We ran HSE06-D3(BJ) on r²SCAN+rVV10 geometries on one Br atom on free-standing graphene with a divacancy rebuilt as three pentagons and three heptagons (remark: barely checked against measurements) and found that its E<sub>b</sub> (most stable site, vs. free atom, positive when bound) is 1.36 eV, its deepest-site energy with respect to half a Br<sub>2</sub> molecule is -0.20 eV and its energy of the deepest site relative to adsorption on the pristine sheet is -0.77 eV.
When the defect pair of tungsten and off-center fluorine, each replacing one molybdenum atom, in Mo (molybdenum) (Im-3m, No. 229) (108-site supercell) is calculated with RPBE on rescaled r²SCAN geometries (remark: the same calculation in r2SCAN missed its lab check on indium's pairs in Cu and Ag; may include binding to the vacancy beside F), the binding energy (most stable structure identified, positive for attraction and negative for repulsion) is 0.007 eV.